{"formula": "monoclinic Ce2Br2Cl3", "sg": "C2/m", "xc": "r2SCAN+U shifted to the HSE06 gap", "computed absorption threshold measured from the band-gap energy [eV]": 0.05, "energy at which direct absorption first reaches 10 per micrometre [eV]": 1.15, "direct absorption coefficient at 589 nm [per μm]": 4.1, "limiting efficiency of a 0.5-micrometre-thick solar cell based on the direct absorption spectrum [%]": 26.1}
{"formula": "monoclinic gallium(III) sulfide (Ga2S3)", "sg": "C2/m", "xc": "r2SCAN+rVV10 shifted to the HSE06 gap", "computed absorption threshold measured from the band-gap energy [eV]": 0.32, "energy at which direct absorption first reaches 10 per micrometre [eV]": 4.21, "direct absorption coefficient at 589 nm [per μm]": 0.00, "limiting efficiency of a 0.5-micrometre-thick solar cell based on the direct absorption spectrum [%]": 7.6}